Q: What does r2SCAN give for orthorhombic Au4In (space group Imma, #74)?
A: The mean density of states in a window of roughly ±0.2 eV centred on E_F is 0.298 states/eV per atom.